Computed values

We ran ωB97M-V//r²SCAN+rVV10 on the etch step *ZnF + HF(g) → *ZnF-F + H (on 1 S) (HF splitting its H-F bond; once the site has reacted with 1 HF) on bare ZnS(110) (zinc-blende phase) (1.22 nm² cell) (remark: not checked against measurements) and found that its pre-reaction adsorption energy, negative for a bound state is -1.20 eV and its energy of reaction, separated reactants to product is -0.31 eV. When the ligand transfer F* + Si(CH3)3(OCH3) → OCH3* + SiF(CH3)3, which hands OCH3 to a top Li atom (originally bonded to 5 F) on LiF(100) slab (1.18 nm² cell) is calculated with ωB97M-V//r²SCAN+rVV10 (remark: not checked against measurements), the pre-reaction adsorption energy, negative for a bound state is -0.56 eV and the reaction energy ΔE = E(separated products) − E(separated reactants), lowest-energy surface structure found is 0.49 eV.